Simulation summary

nitrogen incorporated in place of oxygen in the amorphous InGaZnO₄ network, O site, original bond lengths Ga–O 1.90 Å, Zn–O 2.13 Å, In–O 2.18 and 2.25 Å by r2SCAN meta-GGA (remark: a learned potential made the glass; not checked against measurements, and a related check on crystals missed; one site in one model) -> (+/−) level relative to the valence band maximum 0.69 eV
amorphous SiO₂ slab with an areal density of 4.1 OH per nm², etch step (*O)Si(OH)3 + H2O(g) → *OH + Si(OH)4(g) (H2O breaking the last Si-O back bond; once the site has reacted with 1 H2O), initial first coordination shell of one Si: four O neighbors at 1.61, 1.62, 1.63, 1.64 Å, in-plane cell area 1.45 nm² by ωB97M-V//r2SCAN+rVV10 with a CCSD(T) cluster correction (remark: r2SCAN+rVV10 missed its lab check on barriers; a higher saddle may lie on the way; one patch of a glass that a learned potential made; one site of one small amorphous model; the surface is metastable, as it has a lower form) -> activation energy Ea, referenced to the adsorbed state 1.74 eV, transition-state energy relative to the separated reactants 1.05 eV, reverse reaction barrier with the products still adsorbed 1.41 eV, highest overall barrier between any state and a later state, with the desorption step counted 1.74 eV